Calculated properties

Calculations on the recoil ejection of TiO from the surface of initially bare TiN(100) slab with O in place of N at 5.6 per nm² (11.17 eV recoil along the outward surface normal applied to TiO as a unit, bridging ligands included, 3 Ti-N, 1 Ti-O and 4 O-Ti surface bonds, Ti 0.27 Å beneath the topmost atom, 0.71 nm² supercell, T = 0 K, single MD trajectory) with r2SCAN molecular dynamics yield a ΔE_pot at 101.69 fs of 8.43 eV, a ΔE_pot at 132.32 fs of 9.19 eV and a ΔE_pot at 166.22 fs of 9.16 eV.
With r2SCAN molecular dynamics, we obtain for one impact of a neutral 25 eV Ar atom on α-quartz SiO2(0001) with 9.7 geminal silanols per nm² plus 5.6 HCl per nm² (normal incidence at 0 K, aimed 0.1 Å off the highest Si, the path missing an Cl 0.6 Å above the top by 1.22 Å and an Si 1.1 Å below the top by 0.10 Å, z measured downward from the host's highest atom, negative above it) (remark: the total energy wasn't well conserved; one trajectory, not a mean) a ΔE_pot at 329.4 fs of 8.00 eV and a ΔE_pot at 532.6 fs of 5.16 eV.
With r2SCAN molecular dynamics, we obtain for one impact of a neutral 25 eV Ar atom on fluorinated (-111)-oriented surface of monoclinic-phase HfO2 with fluorine at 18.3 atoms per square nanometre (75° off-normal incidence, trajectory 0.66 Å from F sitting 1.8 Å above the top and 1.29 Å from F sitting 1.0 Å above the top, 0 K substrate, depths referenced to the uppermost host atom, positive downward, negative above it) (remark: one trajectory, not a mean) a ΔE_pot at 167.7 fs of 5.09 eV and a ΔE_pot at 209.7 fs of 5.65 eV.
Calculations on one impact of a neutral 50 eV Kr atom on bare Si(100), with buckled dimers (p(2×2)) (incident along the normal, aimed at a point 0.1 Å from the highest Si atom, on a line that passes 0.10 Å from Si at the top and 1.82 Å from Si 1.4 Å below the top, slab at 0 K, depths below the host's highest atom, negative above it) with r2SCAN molecular dynamics (remark: one trajectory, not a mean) yield a ΔE_pot at 36.1 fs of 6.02 eV, a ΔE_pot at 49.1 fs of 16.85 eV, a ΔE_pot at 118.4 fs of 30.46 eV, a ΔE_pot at 241.8 fs of 25.28 eV, a ΔE_pot at 367.8 fs of 22.12 eV and a ΔE_pot at 535.8 fs of 19.46 eV.